DFT results

Within rev-vdW-DF2, an W(100) substrate with a pseudomorphic V coating (remark: the same calculation in r2SCAN+rVV10 missed its lab check on wetting) is found to have a ΔE per atom for adding monolayer 1 from unstrained bulk metal (< 0 for wetting) of -0.77 eV, a ΔE per atom for adding monolayer 2 from unstrained bulk metal of -0.07 eV, a ΔE per atom for adding monolayer 3 from unstrained bulk metal of -0.13 eV, a change in surface energy on adding the first monolayer, relative to the bulk metal of -1.23 J/m² and an overlayer-to-subsurface energy difference per atom, E_sub − E_surf, for the first ML capped by one substrate layer of 0.56 eV.

Within rev-vdW-DF2, an Mg(0001) substrate with a pseudomorphic V coating (remark: the same calculation in r2SCAN+rVV10 missed its lab check on wetting) is found to have a ΔE per atom for adding monolayer 1 from unstrained bulk metal (< 0 for wetting) of 2.02 eV, a ΔE per atom for adding monolayer 2 from unstrained bulk metal of -0.05 eV, a ΔE per atom for adding monolayer 3 from unstrained bulk metal of 0.73 eV, a change in surface energy on adding the first monolayer, relative to the bulk metal of 3.67 J/m² and an overlayer-to-subsurface energy difference per atom, E_sub − E_surf, for the first ML capped by one substrate layer of -0.51 eV.

an Rh(100) substrate with a pseudomorphic Ag coating was studied in rev-vdW-DF2 (remark: the same calculation in r2SCAN+rVV10 missed its lab check on wetting), where its ΔE per atom for adding monolayer 1 from unstrained bulk metal (< 0 for wetting) equals -0.41 eV, its ΔE per atom for adding monolayer 2 from unstrained bulk metal equals 0.04 eV, its ΔE per atom for adding monolayer 3 from unstrained bulk metal equals 0.07 eV, its change in surface energy on adding the first monolayer, relative to the bulk metal equals -0.90 J/m², its mean adatom binding energy in the first ML, gas-phase atom reference (positive = bound) equals 3.17 eV and its overlayer-to-subsurface energy difference per atom, E_sub − E_surf, for the first ML capped by one substrate layer equals 1.09 eV.

Within r2SCAN+rVV10, an Ru(0001) substrate with a pseudomorphic Ag coating (remark: this method missed its lab check on wetting) is found to have a ΔE per atom for adding monolayer 1 from unstrained bulk metal (< 0 for wetting) of -0.25 eV, a ΔE per atom for adding monolayer 2 from unstrained bulk metal of 0.06 eV, a ΔE per atom for adding monolayer 3 from unstrained bulk metal of 0.12 eV, a change in surface energy on adding the first monolayer, relative to the bulk metal of -0.65 J/m², a mean adatom binding energy in the first ML, gas-phase atom reference (positive = bound) of 3.43 eV and an overlayer-to-subsurface energy difference per atom, E_sub − E_surf, for the first ML capped by one substrate layer of 1.35 eV.